First-principles data

- amorphous In-Ga-Zn oxide (In:Ga:Zn = 1:3:2), Ga atom (with a share of the trapped electrons; neighbours O at 1.88, 1.91, 2.03 and 2.16 Å; nearest metal Ga at 2.44 Å; 1.58 Å from the defect) at an O vacancy (charge 0; the missing O was bonded to 1 In and 2 Ga; nearest metals Ga at 1.6 Å, Ga at 1.8 Å, In at 2.5 Å, Ga at 3.0 Å and Zn at 3.2 Å): HSE06 on r²SCAN geometries (remark: such values missed their lab check; a learned potential made the glass) ⁷¹Ga quadrupolar coupling constant C_Q -15.7 MHz, asymmetry η_Q of the quadrupole coupling tensor 0.56
- Ga-Zn-O in the amorphous phase (Ga:Zn at. ratio 1:5), Ga atom (bonded to 4 O; 3.93 Å from the defect) at an O vacancy holding one H (charge -1; as H on metal; the missing O was bonded to 4 Zn; nearest metals Zn at 1.6 Å, Zn at 1.7 Å, Zn at 1.7 Å, Zn at 2.2 Å and Zn at 3.5 Å): LAK on r²SCAN geometries (remark: such values missed their lab check; a learned potential made the glass; metals trap two of the electrons, and in HSE06 such forms are almost never as stable as charge +1) ⁷¹Ga quadrupolar coupling constant C_Q 24.8 MHz
- In-Ga-O in the amorphous phase (In:Ga at. ratio 1:2), Ga atom (bonded to 4 O; 2.30 Å from the defect) at an O vacancy holding two H (charge 0; as two H on metals; the missing O was bonded to 2 In and 1 Ga; nearest metals Ga at 1.9 Å, Ga at 2.7 Å, In at 2.9 Å, Ga at 3.2 Å and In at 3.3 Å): HSE06 on r²SCAN geometries (remark: such values missed their lab check; a learned potential made the glass) ⁷¹Ga quadrupolar coupling constant C_Q 21.4 MHz
- amorphous Ga-Zn oxide (Ga:Zn = 5:1), Ga atom (bonded to 4 O at 1.77 to 1.88 Å), defect-free, quenched sample 3: LAK on r²SCAN geometries (remark: such values missed their lab check; a learned potential made the glass) ⁷¹Ga quadrupolar coupling constant C_Q -25.1 MHz
- amorphous-phase Ga2O3, Ga atom (bonded to 5 O at 1.82 to 2.28 Å), sample 6, generated by quenching, no defect introduced: r²SCAN with semicore states (remark: such values missed their lab check; a learned potential made the glass) ⁷¹Ga quadrupolar coupling constant C_Q 20.8 MHz
- In-Ga-O in the amorphous phase (In:Ga at. ratio 1:1), Ga atom (bonded to 4 O; 3.98 Å from the defect) (the higher in coupling of 2 such) at an O vacancy (charge 0; the missing O was bonded to 1 In and 2 Ga; nearest metals Ga at 1.5 Å, Ga at 1.7 Å, In at 2.3 Å, In at 3.5 Å and In at 3.6 Å): HSE06 on r²SCAN geometries (remark: such values missed their lab check; a learned potential made the glass) ⁷¹Ga quadrupolar coupling constant C_Q 22.1 MHz
- amorphous In-Ga-Zn-O (In:Ga:Zn = 2:3:1), Ga atom (bonded to 4 O at 1.84 to 1.87 Å) (the higher in coupling of 2 such), sample 5, generated by quenching, no defect introduced: LAK on r²SCAN geometries (remark: such values missed their lab check; a learned potential made the glass) ⁷¹Ga quadrupolar coupling constant C_Q -4.6 MHz
- In-Ga-O in the amorphous phase (In:Ga at. ratio 1:5), Ga atom (bonded to 4 O at 1.82 to 1.96 Å), sample 5, generated by quenching, no defect introduced: LAK on r²SCAN geometries (remark: such values missed their lab check; a learned potential made the glass) ⁷¹Ga quadrupolar coupling constant C_Q 20.3 MHz
- In-Ga-O in the amorphous phase (In:Ga at. ratio 2:1), Ga atom (bonded to 5 O; 2.91 Å from the defect) at interstitial H (charge +1; as a hydroxyl; nearest metals In at 2.5 Å, In at 2.7 Å, Ga at 2.7 Å, In at 2.7 Å and In at 2.9 Å): r²SCAN (remark: such values missed their lab check; a learned potential made the glass) ⁷¹Ga quadrupolar coupling constant C_Q 15.1 MHz, asymmetry η_Q of the quadrupole coupling tensor 0.85
- amorphous In-Ga-Zn oxide (In:Ga:Zn = 1:4:1), Ga atom (bonded to 4 O; 2.25 Å from the defect) at interstitial H (charge +1; as a hydroxyl; nearest metals Ga at 2.2 Å, Zn at 2.4 Å, Ga at 2.7 Å, In at 2.8 Å and In at 2.9 Å): HSE06 on r²SCAN geometries (remark: such values missed their lab check; a learned potential made the glass) ⁷¹Ga quadrupolar coupling constant C_Q 12.8 MHz
- amorphous In-Ga-Zn-O (In:Ga:Zn = 1:2:1), Ga atom (bonded to 4 O; 3.62 Å from the defect) at an O vacancy holding one H (charge -1; as H on metal; the missing O was bonded to 1 In, 1 Ga and 1 Zn; nearest metals Zn at 1.7 Å, Ga at 1.9 Å, In at 2.6 Å, Ga at 3.0 Å and Ga at 3.4 Å): LAK on r²SCAN geometries (remark: such values missed their lab check; a learned potential made the glass; it may ionize in a larger cell; metals trap two of the electrons, and in HSE06 such forms are almost never as stable as charge +1; the sign means little, as η is near 1) ⁷¹Ga quadrupolar coupling constant C_Q 11.3 MHz
- Ga-Zn-O in the amorphous phase (Ga:Zn at. ratio 2:1), Ga atom (bonded to 4 O at 1.83 to 1.87 Å) (the 3rd highest in coupling of 3 such), sample 6, generated by quenching, no defect introduced: r²SCAN with semicore states (remark: such values missed their lab check; a learned potential made the glass) ⁷¹Ga quadrupolar coupling constant C_Q -13.0 MHz
- amorphous In-Ga-Zn-O (In:Ga:Zn = 2:1:3), Ga atom (bonded to 4 O; 3.54 Å from the defect) at an O vacancy (charge 0; the missing O was bonded to 1 Ga and 2 Zn; nearest metals Ga at 1.4 Å, Zn at 1.5 Å, Zn at 2.1 Å, Zn at 3.1 Å and In at 3.5 Å): LAK on r²SCAN geometries (remark: such values missed their lab check; a learned potential made the glass) ⁷¹Ga quadrupolar coupling constant C_Q 7.2 MHz
- Ga-Zn-O in the amorphous phase (Ga:Zn at. ratio 1:2), Ga atom (bonded to 4 O; 3.89 Å from the defect) at interstitial H (charge +1; as a hydroxyl; nearest metals Zn at 2.4 Å, Zn at 2.5 Å, Ga at 2.6 Å, Zn at 2.7 Å and Ga at 3.4 Å): r²SCAN (remark: such values missed their lab check; a learned potential made the glass; includes a lasting rearrangement of the glass) ⁷¹Ga quadrupolar coupling constant C_Q 11.5 MHz, asymmetry η_Q of the quadrupole coupling tensor 0.84
- amorphous In-Ga-Zn-O (In:Ga:Zn = 3:2:1), Ga atom (bonded to 4 O; 3.42 Å from the defect) at an O vacancy holding two H (charge 0; as two H on metals; the missing O was bonded to 1 In, 1 Ga and 1 Zn; nearest metals Ga at 1.8 Å, Zn at 1.9 Å, In at 2.2 Å, Ga at 3.2 Å and Ga at 3.5 Å): HSE06 on r²SCAN geometries (remark: such values missed their lab check; a learned potential made the glass) ⁷¹Ga quadrupolar coupling constant C_Q 19.9 MHz
- amorphous In-Ga-Zn oxide (In:Ga:Zn = 5:1:3), Ga atom (with a share of the trapped electrons; neighbours O at 1.81, 1.86 and 1.89 Å; nearest metal In at 2.66 Å; 2.52 Å from the defect) at an O vacancy holding one H (charge -1; as H on metal; the missing O was bonded to 1 In, 1 Ga and 1 Zn; nearest metals Zn at 1.5 Å, In at 2.1 Å, Ga at 2.5 Å, Zn at 3.3 Å and Zn at 3.4 Å): r²SCAN (remark: such values missed their lab check; a learned potential made the glass; it may ionize in a larger cell; metals trap two of the electrons, and in HSE06 such forms are almost never as stable as charge +1) ⁷¹Ga quadrupolar coupling constant C_Q -15.1 MHz, asymmetry η_Q of the quadrupole coupling tensor 0.72
- amorphous In-Ga-Zn oxide (In:Ga:Zn = 4:1:1), Ga atom (bonded to 4 O; 2.85 Å from the defect) at interstitial H (charge +1; as a hydroxyl; nearest metals Zn at 2.4 Å, Zn at 2.5 Å, In at 2.6 Å, Ga at 2.6 Å and Ga at 2.8 Å): r²SCAN (remark: such values missed their lab check; a learned potential made the glass; the sign means little, as η is near 1) ⁷¹Ga quadrupolar coupling constant C_Q 11.3 MHz, asymmetry η_Q of the quadrupole coupling tensor 0.93
- amorphous In-Ga-Zn-O (In:Ga:Zn = 1:1:2), Ga atom (bonded to 4 O; 3.58 Å from the defect) at interstitial H (charge -1; as H on metal; nearest metals Ga at 1.7 Å, Zn at 2.2 Å, In at 2.2 Å, Zn at 2.8 Å and In at 3.1 Å): LAK on r²SCAN geometries (remark: such values missed their lab check; a learned potential made the glass; usually not the lowest form at this charge) ⁷¹Ga quadrupolar coupling constant C_Q 16.4 MHz
- Ga-Zn-O in the amorphous phase (Ga:Zn at. ratio 1:1), Ga atom (bonded to 4 O at 1.83 to 1.89 Å), sample 6, generated by quenching, no defect introduced: r²SCAN with semicore states (remark: such values missed their lab check; a learned potential made the glass) ⁷¹Ga quadrupolar coupling constant C_Q 20.4 MHz
- amorphous In-Ga-Zn-O (In:Ga:Zn = 3:1:1), Ga atom (bonded to 5 O; 3.70 Å from the defect) at an O vacancy with one H 3.9 Å away (charge +1; as H on metal; the missing O was bonded to 1 In and 3 Zn; the metals nearest to the vacant site are Zn at 2.0 Å, Zn at 2.1 Å, Zn at 2.4 Å, In at 2.5 Å and In at 3.0 Å): r²SCAN (remark: such values missed their lab check; a learned potential made the glass) ⁷¹Ga quadrupolar coupling constant C_Q 14.9 MHz, asymmetry η_Q of the quadrupole coupling tensor 0.59
- amorphous-phase InGaZnO4, Ga atom (bonded to 5 O and 1 H; to 5 O without the defect; 1.90 Å from the defect) at an O vacancy with one H 2.2 Å away (charge -1; as H on metal; the missing O was bonded to 1 In, 1 Ga and 1 Zn; the metals nearest to the vacant site are In at 1.6 Å, Ga at 1.7 Å, Zn at 2.5 Å, Zn at 2.7 Å and Ga at 3.7 Å): HSE06 on r²SCAN geometries (remark: such values missed their lab check; a learned potential made the glass; metals trap two of the electrons, and in HSE06 such forms are almost never as stable as charge +1) ⁷¹Ga quadrupolar coupling constant C_Q -12.3 MHz